First-principles data

| compound | symmetry | case | method | result |
|---|---|---|---|---|
| 1T-PtS2 | No. 164 | - | r²SCAN+D3(BJ) | lowest optical phonon at the zone centre (negative if imaginary) 306.9 cm⁻¹ |
| In2ZrF6 | No. 164 | -3.6% biaxial strain in the (0001) plane, other dimensions held | rVV10 | lowest optical phonon at the zone centre (negative if imaginary) 46.42 cm⁻¹ |
| LaN2 | I4/mmm | - | MACE-MPA-0 (machine-learned potential) | lowest optical phonon at the zone centre (negative if imaginary) 163.7 cm⁻¹ |
| Zr2Si3C4Ge | No. 119 | - | MACE-MPA-0 (machine-learned potential) | lowest optical phonon at the zone centre (negative if imaginary) 39.11 cm⁻¹ |
| LiInSSe | No. 24 | - | DFT-PBEsol | lowest optical phonon at the zone centre (negative if imaginary) 70.43 cm⁻¹; mean electronic relative permittivity 5.649; long-wavelength refractive index (mean over directions) 2.377 |
| MoSe3 | No. 62 | - | rVV10 | lowest optical phonon at the zone centre (negative if imaginary) 29.52 cm⁻¹ |
| SiCl4 | I-42m | on the lattice of SiBr4 | rVV10 | lowest optical phonon at the zone centre (negative if imaginary) 33.11 cm⁻¹ |
| δ-AuSn | P63/mmc | - | DFT-PBEsol | lowest optical phonon at the zone centre (negative if imaginary) 53.40 cm⁻¹ |